First-principles data

At the r²SCAN+rVV10 level, a ferroelectric o-phase (Pca21) Hf<sub>0.5</sub>Zr<sub>0.5</sub>O<sub>2</sub> (001) layer between two grounded Mo (110) contacts (8 cation planes thick, ordered alloy, bcc Mo strained to fit the film, single domain, polarization counted from cubic fluorite, with In in place of all the outermost cations and 1/2 O removed for each outermost cation at its top interface, polarized toward the top interface) (remark: not checked against measurements; an interface reacted) shows a zero-field surface-normal polarization of the local structure at mid-thickness (cubic fluorite taken as P = 0) of 60.0 μC/cm2, an electric displacement field at the center of the film of 61.5 μC/cm2 and an out-of-plane strain ε<sub>zz</sub> in the middle of the film (vs. bulk at the same in-plane lattice constants) of -0.2 %.

At the r²SCAN+rVV10 level, a short-circuited TiN(111)/HfO<sub>2</sub>(001)/TiN(111) capacitor with a polar Pca2_1 film and Ti-terminated electrodes (8 cation planes thick, rock-salt TiN strained to fit the film, abrupt single-domain model, polarization counted from cubic fluorite, with 1 O added for each outermost cation at its top interface, polarized toward the top interface) (remark: not checked against measurements) shows a zero-field surface-normal polarization of the local structure at mid-thickness (cubic fluorite taken as P = 0) of 52.3 μC/cm2, an electric displacement field at the center of the film of 51.6 μC/cm2, an out-of-plane strain ε<sub>zz</sub> in the middle of the film (vs. bulk at the same in-plane lattice constants) of -0.1 % and a bulk ⟨Δz⟩ (mean out-of-plane polar cation–anion offset) of 0.29 Å.